Simulation summary

C11b WSi2 (113)[1-10] symmetric tilt grain boundary by DFT (r2SCAN) => radius of the largest interstitial hole, to the nearest nucleus 2.14 Å
orthorhombic (Pca2_1) Hf0.5Zr0.5O2(001) ferroelectric capacitor with Rh(110) electrodes at zero bias, 8 cation planes thick, ordered alloy, fcc Rh strained to fit the film, abrupt single-domain model, polarization counted from cubic fluorite, polarized from bottom to top, with one O moved from the film's outermost layer into the electrode at the top interface, one per 79 Å², neutral cell, planes counted from the interface that the polarization points away from by r2SCAN+rVV10 (remark: not checked against measurements) => density of states at the Fermi level in cation plane 7 0.0056 per eV per cation, density of states at the Fermi level in cation plane 8 0.092 per eV per cation
gaseous La(NiPr2)3 by PBE0-D3(BJ) => dipole moment 0.03 D, HOMO energy -5.06 eV, calculated HOMO-LUMO gap 4.60 eV, zero-point energy 1518.5 kJ/mol, standard entropy at 298 K 812 J/(mol K), harmonic wavenumber of the strongest infrared band 3120 cm-1
a-InGaZnO (In:Ga:Zn = 2:1:1), O atom (neighbours Ga at 1.92 Å (which has 5 O), In at 2.02 Å (5 O), In at 2.03 Å (6 O); 3.75 Å from the defect) at an O vacancy (charge 0; the missing O was bonded to 2 In, 1 Ga and 1 Zn; nearest metals Zn at 1.4 Å, In at 2.3 Å, In at 2.4 Å, Ga at 2.4 Å and Zn at 3.5 Å), 1 eV smearing, energy calibration from the experimental ZnO peak position by LAK with a full core hole on r2SCAN geometries (remark: such values missed their lab check; a learned potential made the glass; it may ionize in a larger cell) => onset of the O K-edge absorption (where the cross-section reaches 0.25 Mb) 531.86 eV, centroid of the O K-edge absorption (over 528 to 548 eV) 539.03 eV, peak energy of the O K-edge absorption (1st of 4 peaks) 534.4 eV, peak energy of the O K-edge absorption (2nd of 4 peaks) 539.8 eV, peak energy of the O K-edge absorption (3rd of 4 peaks) 544.7 eV, peak energy of the O K-edge absorption (4th of 4 peaks) 547.1 eV
HfO2/SiO2 on a (001)-oriented silicon substrate, Si dangling bond (backed by three Si) (charge 0; spin moment 1 μB; 0.7 Å into the Si from the Si/SiO2 interface at the channel's lower face; nearest its centre are Si at 0.0 Å, Si at 2.3 Å and Si at 2.3 Å) in a stack by PBEsol on HSE06 geometries (remark: atoms' shifts narrowly missed their lab check; one small model of the interface) => initial-state Si 2p binding-energy shift caused by the defect (one atom 0.0 Å from the defect's centre) 0.25 eV, initial-state Si 2p binding-energy shift caused by the defect (mean over 2 atoms 2.3 Å from the defect's centre) 0.08 eV, initial-state Si 2p binding-energy shift caused by the defect (one atom 2.4 Å from the defect's centre) -0.03 eV, initial-state Si 2p binding-energy shift caused by the defect (mean over 2 atoms 3.4 Å from the defect's centre) 0.04 eV, initial-state O 1s binding-energy shift caused by the defect (one atom 3.5 Å from the defect's centre) -0.03 eV, initial-state O 1s binding-energy shift caused by the defect (mean over 3 atoms 3.6 Å from the defect's centre) -0.04 eV
single Ir adatom on Ir(111) with 25% of the surface-layer atoms replaced by Cu by transition-state theory on RPBE with r2SCAN+rVV10's prefactor (remark: not checked against measurements; the added element's arrangement is assumed) => rate per path of hopping in the easiest direction (25 °C) 6e-05 s⁻¹, rate per path of hopping in the easiest direction (100 °C) 0.13 s⁻¹, rate per path of hopping in the easiest direction (250 °C) 890 s⁻¹, rate per path of hopping in the easiest direction (400 °C) 120000 s⁻¹
an isolated pair of neutral O and Y atoms, lowest electronic state found, relative to the separate atoms by scalar-relativistic r2SCAN (remark: not checked against measurements) => interaction energy (0.15 Å apart) 10305.3 eV, interaction energy (0.2 Å apart) 6037.4 eV, interaction energy (0.25 Å apart) 3855.7 eV, interaction energy (0.3 Å apart) 2539.9 eV, interaction energy (0.35 Å apart) 1729.6 eV, interaction energy (0.4 Å apart) 1217.0 eV
amorphous In-Ga-O with In:Ga = 2:1, O atom (neighbours Ga at 1.93 Å (which has 5 O), In at 2.11 Å (6 O), In at 2.18 Å (5 O); 1.87 Å from the defect) at an O vacancy (charge +2; the missing O was bonded to 3 In and 1 Ga; nearest metals Ga at 2.1 Å, In at 2.2 Å, In at 2.6 Å, In at 2.6 Å and Ga at 3.3 Å) by r2SCAN ΔSCF (remark: not checked against measurements; a learned potential made the glass; without the cell's charged background, about 0.2 eV higher per unit of positive charge) => core-level O 1s binding-energy shift (relative to its element's mean in the defect-free film) 0.46 eV
the reaction Me-amd* + NH3* → HMe-amd* + NH2* on Ru(10-11), HMe-amd: N,N'-dimethylacetamidine, Me-amd: N,N'-dimethylacetamidinate by RPBE//rev-vdW-DF2 (remark: the barrier may be too low, as DFT didn't follow the whole path) => activation barrier from the separately adsorbed reactants 1.09 eV
Si40O40N18C10H14 model of amorphous SiOCN with 11 at.% hydrogen, one CO molecule, guest in the most stable position of one cell, its centre 3.03 Å from the nearest atom of the empty glass, nearest guest–host pair O–H at 2.67 Å by rev-vdW-DF2 on r2SCAN+rVV10 geometries (remark: not checked against measurements; the glass is a bond-switching model; for the intact gas, which may also react with the glass) => solution energy (from the free gas, negative if bound) -0.34 eV
InGaZnO4 in a low-density amorphous state at 5.53 g/cm³, 96 O atoms, sample 2, generated by quenching, no defect introduced by LAK on r2SCAN geometries (remark: such values missed their lab check; a learned potential made the glass) => mean size of the quadrupole coupling C_Q of ¹⁷O (over all) 3.47 MHz, mean size of the quadrupole coupling C_Q of ¹⁷O (over the 49 bonded to 3 metals) 4.31 MHz, mean size of the quadrupole coupling C_Q of ¹⁷O (over the 47 bonded to 4 metals) 2.60 MHz
Pd3S (space group Cmcm), r2SCAN structure, axes b < c < a by r2SCAN + Boltzmann transport with a constant mean free path (remark: this method missed its lab check; the mean Hall coefficient's sign depends on the scattering that is assumed; the bands' parts of the mean Hall coefficient nearly cancel, so unequal scattering could change even its sign; so anisotropic that a polycrystal's value can lie far from the mean) => ordinary weak-field Hall coefficient at 295 K (negative if electron-like) (field along a) -6.36 ×10⁻¹⁰ m³/C, ordinary weak-field Hall coefficient at 295 K (negative if electron-like) (field along b) 2.94 ×10⁻¹⁰ m³/C, ordinary weak-field Hall coefficient at 295 K (negative if electron-like) (field along c) 4.18 ×10⁻¹⁰ m³/C, ordinary weak-field Hall coefficient at 295 K (negative if electron-like) (averaged over directions) 0.253 ×10⁻¹⁰ m³/C
SiH2(SiH3)-SiH3 + HO2⁻ reaction in water (Si–Si bond oxidation, silicon cluster model), 1 M etchant, +3 explicit H2O, multi-step oxidation by LC-ωPBE-D3(BJ)/SMD//B3LYP-D4 (remark: this method missed its lab check; the change with temperature is unreliable) => log10 of the Eyring rate per bond in s⁻¹ (80 °C, 1 mol/L of etchant) 0.8
dissociation of adsorbed SiI3OC(CH3)(CHC(CH3)(O)) into adsorbed SiI2OC(CH3)(CHC(CH3)(O)) and an adsorbed I atom on the Co/Si-terminated (100) surface of CoSi by r2SCAN+rVV10//rev-vdW-DF2 (remark: not checked against measurements; a lower, chelated state may have been missed; an adsorbate has partly split; the slab's lower magnetic state isn't used) => reaction energy (each species adsorbed separately) -1.71 eV
bare Mo(110) surface, reaction Ru(dmbd)(CO)3 → Ru(dmbd)(CO)2* + CO* (Ru(dmbd)(CO)3 = tricarbonyl(2,3-dimethylbutadiene)ruthenium), cell footprint 1.12 nm², gas pressure set to 10 Pa by transition-state theory on r2SCAN+rVV10 (remark: this method missed its lab check on sticking probabilities; a lower path may exist; the product can fall back, so it assumes a further step that takes 1 s) => log10 of the net rate per site in s⁻¹, ignoring competing reactions (150 °C) 1.9, log10 of the net rate per site in s⁻¹, ignoring competing reactions (250 °C) 1.6, log10 of the net rate per site in s⁻¹, ignoring competing reactions (350 °C) 1.4, log10 of the net rate per site in s⁻¹, ignoring competing reactions (450 °C) 1.3
reaction Al(CH3)* → Al* + CH3* on Al-terminated θ-CuAl2(001) by harmonic transition-state theory on RPBE//rev-vdW-DF2 => log10 of the forward rate constant in s⁻¹ (200 °C) 7.1, log10 of the forward rate constant in s⁻¹ (300 °C) 7.9, log10 of the forward rate constant in s⁻¹ (400 °C) 8.5, log10 of the backward rate constant in s⁻¹ (300 °C, per site at unit coverages) 7.0
baddeleyite-type HfO2, Ru at the Hf position (RuHf), spin-polarized, total moment 2 μB at charge state 0 and 1 μB at charge state -1 by r2SCAN + one-dimensional multiphonon theory with HSE06 coupling (remark: the host also self-traps holes; from an extrapolated curve; other routes probably dominate; such values missed their lab check badly, and real capture can be far faster) => direct multiphonon capture cross-section at 300 K (hole capture at charge -1) 3.2e-19 cm²
pristine wurtzite ZnO(10-10), surface Zn atom (bonded to 3 O; 0.3 Å below the surface's top heavy atom; one of 8 alike) by r2SCAN on r2SCAN+rVV10 geometries => Bader charge of Zn (ground state) 1.22 e, Bader charge of Zn (with the core hole, counting its charge) 1.78 e
AlMe3 adsorbed on a free monolayer of WS2, molecularly adsorbed at 0.72 per nm² by r2SCAN+rVV10 => deformation energy of the surface 0.00 eV, deformation energy of the adsorbate 0.09 eV, interaction energy of the deformed adsorbate and surface -0.62 eV, nonlocal dispersion term of the adsorption energy -0.34 eV
amorphous In-Ga-O with In:Ga = 1:1, nearest metal to an H on metal at an O vacancy holding two H (charge 0) by DFT (r2SCAN) (remark: such values missed their lab check; a learned potential made the glass; some sites include a lasting rearrangement of the glass) => size of the quadrupole coupling C_Q of ⁷¹Ga (mean over 6 sites where that is Ga) 20.1 MHz, size of the quadrupole coupling C_Q of ⁷¹Ga (lowest of 6 sites where that is Ga) 12.5 MHz, size of the quadrupole coupling C_Q of ⁷¹Ga (highest of 6 sites where that is Ga) 31.2 MHz, scatter (1σ) of the size of the quadrupole coupling C_Q of ⁷¹Ga (over 6 sites where that is Ga) 6.6 MHz
bare TiN(100), reaction [C6H5N]H* + Ru(EtCp)(dmpd) → [C6H5N]Ru(EtCp)* + Hdmpd (Ru(EtCp)(dmpd) = (2,4-dimethylpentadienyl)(ethylcyclopentadienyl)ruthenium) at a full inhibitor layer of aniline (bound by aniline → C6H6N* + ½ H2; 4.5 per nm²), less one molecule per cell,, 1.78 nm² cell by optB88-vdW//r2SCAN+rVV10 (remark: not checked against measurements; from a constrained structure, not a true saddle; its electronic state is in doubt) => activation barrier (from the adsorbed state) 4.81 eV
low-k organosilicate glass (SiCOH) with a 1:3 CH3:Si ratio (Si30C10O55H30 supercell), one Kr atom, guest in the most stable position of one cell, its centre 3.23 Å from the nearest atom of the empty glass, nearest guest–host pair Kr–H at 3.25 Å by r2SCAN+rVV10 (remark: not checked against measurements; the glass is a bond-switching model) => solution energy (from the free gas, negative if bound) -0.28 eV, zero-point correction to the solution energy 0.01 eV
SrIrIn4 (space group Pmma), structure optimized with r2SCAN, axes chosen so that a > c > b by LAK + Boltzmann transport with a constant relaxation time (remark: the same calculation in r2SCAN missed its lab check on Hall coefficients for a constant mean free path) => ordinary weak-field Hall coefficient at 295 K (negative if electron-like) (field along a) 10.1 ×10⁻¹⁰ m³/C, ordinary weak-field Hall coefficient at 295 K (negative if electron-like) (field along b) 11.1 ×10⁻¹⁰ m³/C, ordinary weak-field Hall coefficient at 295 K (negative if electron-like) (field along c) 6.70 ×10⁻¹⁰ m³/C, ordinary weak-field Hall coefficient at 295 K (negative if electron-like) (averaged over directions) 9.27 ×10⁻¹⁰ m³/C
β-Si3N4, Ta interstitial (Ta_i), charge +2, spin 3/2, about S6 symmetry, nucleus: Si with 4 N at 1.70 to 1.78 Å, 2.85 Å from the atom with the most spin, mean of 6 alike by PBEsol on HSE06 geometries (remark: the isotropic part lacks core polarization) => isotropic ²⁹Si hyperfine coupling a -2.16 MHz, axial ²⁹Si hyperfine coupling b (A∥ = a + 2b) -0.58 MHz